First-principles data

1. ZrSnS2SeTe (P3m1), 1 + 1 superlattice: optB88-vdW (remark: doubtful: it includes the strain energy of another functional's geometry) E_form -0.9 eV per atom
2. orthorhombic TaNbW4 (#65), 1 + 1 superlattice: PBE average DOS within approximately ±0.4 eV of the Fermi level 0.476 states/eV per atom
3. hexagonal Nb3CN2 (#187): PET-OMat-S (machine-learned potential) elastic constant C44 163.2 GPa, ν_VRH 0.242, polycrystalline longitudinal elastic wave velocity v_l 8.345 km s⁻¹, S-wave velocity of the polycrystalline material 4.869 km s⁻¹, Debye characteristic temperature from elastic data 715.9 K
4. trigonal TiMoSeS (#156): r²SCAN volume 16 A^3/atom
5. monoclinic SnGe3Te2Se2 (#6): SCAN m_e* 0.20 m_e
6. tetragonal GeZnO2 (#99): rev-vdW-DF2 m_e* 0.88 m_e
7. monoclinic YScAl2N4 (#8): MACE-MPA-0 (machine-learned potential) volume 11 A^3/atom
8. NaAgCl2 (P4/mmm), 1 + 1 superlattice: PBEsol m_e* 0.29 m_e
9. Ti2MoWC2 (P3m1), 2 + 2 superlattice: MACE-MPA-0 (machine-learned potential) volume 12 A^3/atom
10. trigonal TiReS2TeSe (#156), 1 + 1 superlattice: rev-vdW-DF2 volume 21 A^3/atom
11. trigonal InAlAs2 (#156): SCAN volume 25 A^3/atom
12. orthorhombic Ni2BC (#51), 1 + 1 superlattice: MACE-MPA-0 (machine-learned potential) Voigt–Reuss–Hill shear modulus 49.28 GPa, Young's modulus (Voigt–Reuss–Hill average) 139.1 GPa
13. CaCl2, nanosheet: PBEsol+D3(BJ) valence band maximum below the vacuum level 8.2 eV
14. tetragonal PbHfO3 (#99): PBE directional harmonic mean hole mass ⟨1/m_h*⟩⁻¹ 0.537 m_e
15. FeSeS (P21212), 2 + 2 superlattice: PBEsol E_form -0.5 eV per atom
16. Bi2Te2S, nanosheet, two layers, turned 180°, Te over S: PBE+D3(BJ) adhesion energy between the two layers 0.399 J/m²